Calculated properties

The reaction O-Zr(NEtMe)3* + H2O → O-Zr(NEtMe)2(OH)* + HNEtMe (co-reactant's ligand exchange; following O-H* + Zr(NEtMe)4 → O-Zr(NEtMe)3* + HNEtMe; the grafted Zr is bonded to one O and one OH of the surface) on hydroxylated hexagonal La2O3(0001), with 10.0 OH per nm² (1.20 nm² cell) was studied in r2SCAN+rVV10 (remark: the saddle covers only a later part of the step), where its d(Zr–O) at the TS (bond formed) equals 2.30 Å, its d(H–O) at the TS (bond formed) equals 1.02 Å, its d(H–N) at the TS (bond formed) equals 2.17 Å, its R(O-H) in the transition-state geometry, shorter of the two bonds broken equals 0.98 Å, its TS bond length of the longer of the two O–H bonds that are cleaved equals 1.54 Å and its R(Zr-N) in the transition-state geometry, bond broken equals 2.22 Å.